First-principles data

crystal	system	theory	remark	Zn 1s XPS binding energy shift (initial-state approximation) referenced to the mean of all Zn sites in the defect-free film [eV]	defect-induced initial-state shift in the Zn 1s binding energy of the same atom [eV]
a-In-Zn-O (cation ratio In:Zn = 1:5)	Zn atom (bonded to 3 O; 3.85 Å from the defect) at an O vacancy (charge 0; the missing O was bonded to 1 In and 3 Zn; nearest metals Zn at 1.7 Å, In at 1.8 Å, Zn at 2.1 Å, Zn at 2.2 Å and Zn at 3.2 Å)	r2SCAN	not checked against measurements; a learned potential made the glass; includes a lasting rearrangement of the glass; with the core hole its sign may differ	0.87	0.09